Computed values

Q: What does DFT (PBEsol) give for Bi segregant at the Σ11 (113)[1-10] STGB in fcc Cu (1 solute atom per 0.85 nm²) (remark: the same calculation in r2SCAN missed its lab check)?
A: The E_seg at the most favorable segregation site, relative to a substitutional site in bulk Cu (negative if bound) is -0.60 eV.

Q: What does DFT (PBEsol) give for Sn at the coincidence interface of Cu(111) with N-terminated WC-type TaN(0001) (one solute atom per 0.66 nm², matched at 4:3 surface cells, rotated by 30°, TaN strained by -0.6% and -0.6%) (remark: not checked against measurements; an idealized interface, with no sites tried inside the TaN)?
A: The E_seg at the most favorable segregation site, relative to a substitutional site in bulk Cu (negative if bound) is 0.04 eV.

Q: What does DFT (r2SCAN) give for Ru at the coincidence interface of Cu(111) with Ru(0001) (one impurity atom per 0.72 nm², near-coincidence match of 13:12 surface cells, in-plane rotation 16.1°, misfit accommodated by straining the ruthenium -2.7% and -2.7%) (remark: not checked against measurements; an idealized interface, with no sites tried inside the Ru)?
A: The E_seg at the most favorable segregation site, relative to a substitutional site in bulk Cu (negative if bound) is -0.40 eV.

Q: What does DFT (r2SCAN) give for Mn at the Cu(111)/bcc Ta(110) coincidence interface (Cu-site substitution 3.1 Å from the interfacial plane, one impurity atom per 0.78 nm², supercell of 14:10 surface unit cells, 10.2° in-plane rotation, 3.1% and -2.7% strain applied to Ta) (remark: not checked against measurements; an idealized interface, with no sites tried inside the Ta)?
A: The E_seg vs. substitutional solute in bulk Cu (E_seg < 0: segregation favored) is -0.10 eV.

Q: What does DFT (PBEsol) give for Au at the Cu/TiN coincidence phase boundary with (111) planes facing each other and N-terminated TiN (1 solute per 0.66 nm², 4:3 surface unit cell match, twist angle 30°, TiN strain -2.4% and -2.4%) (remark: not checked against measurements; an idealized interface, with no sites tried inside the TiN)?
A: The E_seg at the most favorable segregation site, relative to a substitutional site in bulk Cu (negative if bound) is -0.03 eV.